Computed values

amorphous InGaZnO_x (In/Ga/Zn molar ratio 2/2/1), hydroxyl's O at interstitial H (charge +1) / r2SCAN with half a core hole (remark: such values missed their lab check; a learned potential made the glass; some sites include a lasting rearrangement of the glass) / site-averaged O K-edge XANES centroid (33 sites, range 528–548 eV, broadening 1 eV, aligned to the experimental ZnO peak): 540.13 eV / O K-edge XANES centroid energy (min. of 33 sites, range 528–548 eV, broadening 1 eV, calibrated to the expt. ZnO peak): 539.63 eV / normalized first moment of the O K-edge XAS over 528–548 eV (1 eV broadening, energy axis aligned to the experimental ZnO peak, highest of 33 sites): 540.89 eV / O K-edge centroid scatter (1σ, 33 sites): 0.31 eV / centroid of the O K-edge X-ray absorption spectrum between 528 and 548 eV, broadened by 1 eV, aligned to the experimental peak of ZnO and averaged over the 3 sites where O is coordinated by 2 Ga: 540.55 eV
amorphous indium gallium oxide with an atomic In:Ga ratio of 1:5, hydroxyl's O at interstitial H (charge +1) / r2SCAN with half a core hole (remark: such values missed their lab check; a learned potential made the glass; some sites include a lasting rearrangement of the glass) / centroid of the O K-edge X-ray absorption spectrum between 528 and 548 eV, broadened by 1 eV, aligned to the experimental peak of ZnO and averaged over the 14 sites where O is coordinated by 2 Ga: 540.56 eV / O K-edge XAS centroid (528–548 eV, 1 eV broadening, calibrated to the measured ZnO peak), averaged over the 5 sites bonded to 2 In and 1 Ga: 540.20 eV / O K-edge XAS centroid (528–548 eV, 1 eV broadening, calibrated to the measured ZnO peak), averaged over the 9 sites bonded to 1 In and 1 Ga: 540.43 eV / O K-edge XAS centroid (528–548 eV, 1 eV broadening, calibrated to the measured ZnO peak), averaged over the 4 sites bonded to 1 In and 2 Ga: 540.42 eV / chemical shift of the O K-edge NEXAFS onset from the same atom's defect-free value, mean across 32 sites: 1.85 eV / edge-onset shift ΔE in the O K-edge absorption spectrum versus the same atom in the defect-free host, lowest of 32 sites: 0.58 eV
amorphous indium zinc oxide with an atomic In:Zn ratio of 1:1, hydroxyl's O at interstitial H (charge +1) / r2SCAN with a full core hole (remark: such values missed their lab check; a learned potential made the glass; some sites aren't minima in HSE06; some sites include a lasting rearrangement of the glass) / O K-edge XAS centroid (528–548 eV, 1 eV broadening, calibrated to the measured ZnO peak), averaged over the 9 sites bonded to 2 In and 1 Zn: 539.32 eV / centroid of the O K-edge X-ray absorption spectrum between 528 and 548 eV, broadened by 1 eV, aligned to the experimental peak of ZnO and averaged over the 8 sites where O is coordinated by 3 In: 539.31 eV / O K-edge XAS centroid (528–548 eV, 1 eV broadening, calibrated to the measured ZnO peak), averaged over the 6 sites bonded to 1 In and 2 Zn: 539.40 eV / centroid of the O K-edge X-ray absorption spectrum between 528 and 548 eV, broadened by 1 eV, aligned to the experimental peak of ZnO and averaged over the 4 sites where O is coordinated by 3 Zn: 539.39 eV / chemical shift of the O K-edge NEXAFS onset from the same atom's defect-free value, mean across 28 sites: 1.83 eV / edge-onset shift ΔE in the O K-edge absorption spectrum versus the same atom in the defect-free host, lowest of 28 sites: 0.91 eV
amorphous InGaZnO_x (In/Ga/Zn molar ratio 1/4/1), random O atom, defects: none / r2SCAN with half a core hole (remark: such values missed their lab check; a learned potential made the glass) / normalized first moment of the O K-edge XAS over 528–548 eV (1 eV broadening, energy axis aligned to the experimental ZnO peak, highest of 64 sites): 539.91 eV / O K-edge centroid scatter (1σ, 64 sites): 0.27 eV / O K-edge XAS centroid (528–548 eV, 1 eV broadening, calibrated to the measured ZnO peak), averaged over the 12 sites bonded to 2 Ga and 1 Zn: 539.17 eV / centroid of the O K-edge X-ray absorption spectrum between 528 and 548 eV, broadened by 1 eV, aligned to the experimental peak of ZnO and averaged over the 14 sites where O is coordinated by 3 Ga: 539.35 eV / O K-edge XAS centroid (528–548 eV, 1 eV broadening, calibrated to the measured ZnO peak), averaged over the 3 sites bonded to 3 Ga and 1 Zn: 539.20 eV / O K-edge XAS centroid (528–548 eV, 1 eV broadening, calibrated to the measured ZnO peak), averaged over the 15 sites bonded to 1 In and 2 Ga: 539.04 eV